Calculated properties

Compound & Symmetry & Case & Theory & Aluminum-27 nuclear quadrupole coupling eQV_zz/h [MHz] & N↑ − N↓ in the atom's Voronoi cell [electrons] \\
\hline
wurtzite aluminum nitride & P6_3mc, No. 186 & Hf-on-Al substitution next to an Y-on-Al substitution, charge 0, spin 1/2, about C1 symmetry, nucleus: Al with 4 N at 1.87 to 1.89 Å, 3.18 Å from the atom with the most spin & PBEsol on HSE06 geometries & 1.82 & 0.007 \\